{"formula": "cubic PbTiBa2O6", "sg": "Fm-3m", "xc": "PBEsol+U", "remark": "doubtful", "mh* (harmonic average over directions) [m0]": 1.099}
{"formula": "monoclinic SnSi2O6", "sg": "C2", "case": "+2% [001] uniaxial strain, lateral dimensions fixed", "xc": "DFT (PBEsol)", "remark": "doubtful", "mh* (harmonic average over directions) [m0]": 3.284}
{"formula": "tetragonal AlPO4", "sg": "I-4", "xc": "DFT-LDA", "mh* (harmonic average over directions) [m0]": 4.164}
{"formula": "MgPbSSe", "sg": "R3m", "case": "-2.4% biaxial strain in the (11-20) plane", "xc": "DFT (PBE)", "mh* (harmonic average over directions) [m0]": 0.283, "E_strained − E_unstrained [meV atom⁻¹]": 9.212, "average in-plane stress (tensile positive) [GPa]": -2.626}
{"formula": "LaAlO3", "sg": "P21/m", "xc": "mBJ", "remark": "doubtful", "mh* (harmonic average over directions) [m0]": 1.737}
{"formula": "beta-quartz GeO2", "xc": "DFT (PBEsol)", "remark": "doubtful", "mh* (harmonic average over directions) [m0]": 3.479}
{"formula": "HfSi3C4", "sg": "P3m1", "case": "at 1.5 GPa", "xc": "DFT (PBE)", "mh* (harmonic average over directions) [m0]": 0.401}
{"formula": "MgO", "sg": "Fm-3m", "case": "+3% uniaxial strain along [111], other dimensions held", "xc": "DFT-LDA", "mh* (harmonic average over directions) [m0]": 0.846, "E_strained − E_unstrained [meV atom⁻¹]": 8.883, "stress along the uniaxial loading direction (positive for tension) [GPa]": 10.87}
{"formula": "delafossite AlAuO2", "sg": "R-3m", "xc": "DFT (PBEsol)", "remark": "doubtful", "mh* (harmonic average over directions) [m0]": 0.396}
{"formula": "orthorhombic Al4PAs3", "sg": "Pmm2", "case": "(001) plane strained biaxially by +1.5%", "xc": "r2SCAN+D3(BJ)", "mh* (harmonic average over directions) [m0]": 0.282}
{"formula": "SrCdBiF", "sg": "P4/nmm", "case": "on the lattice of SrCdSbF", "xc": "DFT-LDA", "mh* (harmonic average over directions) [m0]": 0.344}
{"formula": "pyrochlore Ta2Pb2O7", "sg": "Fd-3m", "case": "under 12 GPa", "xc": "AM05", "mh* (harmonic average over directions) [m0]": 1.673}
{"formula": "triclinic V4AgLuO12", "sg": "P-1", "case": "(001) plane strained biaxially by +1%", "xc": "PBEsol+U", "remark": "doubtful", "mh* (harmonic average over directions) [m0]": 8.751}
{"formula": "orthorhombic GeSi2O6", "sg": "C222", "case": "under 12 GPa", "xc": "PBE+D3(BJ)", "remark": "doubtful", "mh* (harmonic average over directions) [m0]": 2.087}
{"formula": "monoclinic SnSi5C6", "sg": "C2", "xc": "r2SCAN meta-GGA", "mh* (harmonic average over directions) [m0]": 0.516}
{"formula": "tetragonal Sn2LaKO6", "sg": "P4/mmm", "case": "uniaxial strain ε = -1.5% along [001]", "xc": "PBE+D3(BJ)", "mh* (harmonic average over directions) [m0]": 1.849}